Calculated properties

## TiTaC2 [P4/mmm], (110) surface
r²SCAN results
E_vac − EF: 3.77 eV

## Mn2CoB2 [P4/mbm], (201) facet
r²SCAN results
E_vac − EF: 4.86 eV

## Gd3Co2Ge4 [C2/m], (20-1) facet
r²SCAN results
E_vac − EF: 3.08 eV

## Y12Ni6Pb [Im-3], (211) surface, no spin
GGA-PBEsol results
E_vac − EF: 3.12 eV

## Ca2Pd3Cu [R-3m], (11-23) facet
r²SCAN results
E_vac − EF: 3.40 eV

## NaTa3N5 [Cmcm], (023) facet
r²SCAN results
E_vac − EF: 3.39 eV

## EuGe2-type calcium disilicide, (11-22) facet
r²SCAN results
E_vac − EF: 3.44 eV

## IrO2 (iridium(IV) oxide) [P4_2/mnm], (310) facet
r²SCAN results
E_vac − EF: 5.81 eV

## Rb2NaAu7 [Cmmm], (111) surface
r²SCAN results
E_vac − EF: 3.17 eV

## orthorhombic TiNiSi [Pnma], (112) surface, no spin
r²SCAN results
E_vac − EF: 4.49 eV

## Zr2Ti2C3 [C2/m], (201) facet
r²SCAN results
E_vac − EF: 3.41 eV

## La5Ag3 [P4/mmm], (104) facet
r²SCAN results
E_vac − EF: 3.01 eV

## CsHg8 [I4/mmm], (110) surface
r²SCAN results
E_vac − EF: 3.37 eV

## ZrCo6Ge6 [P6/mmm], (10-11) surface, no spin
r²SCAN results
E_vac − EF: 4.88 eV